Calculated properties

HISS run on O vacancy near the amorphous Y2O3/amorphous SiO2 interface, 2-coordinated site (all Si) in amorphous SiO2, 4.3 Å away from interface 1 (remark: one site in one model; shallow levels aren't counted) finished: stable charge with the Fermi level at the VBM of amorphous Y2O3 = 2 e, stable charge with the Fermi level at the CBM of amorphous Y2O3 = 0.00 e